- Sc4AlSnN (#63): DFT-r2SCAN absorption of a small sphere in water (400 to 700 nm) 17 μm²/μm³, absorption of a small sphere in water (700 to 1350 nm) 4.7 μm²/μm³
- Rb2Au2Pb (#15): DFT-r2SCAN absorption of a small sphere in water (400 to 700 nm) 24 μm²/μm³, absorption of a small sphere in water (700 to 1350 nm) 6.7 μm²/μm³
- ScHfRuAl (#99): DFT-r2SCAN absorption of a small sphere in water (400 to 700 nm) 10 μm²/μm³, absorption of a small sphere in water (700 to 1350 nm) 3.1 μm²/μm³
- SrMg2Au2 (#123): DFT-r2SCAN absorption of a small sphere in water (400 to 700 nm) 32 μm²/μm³, absorption of a small sphere in water (700 to 1350 nm) 2.5 μm²/μm³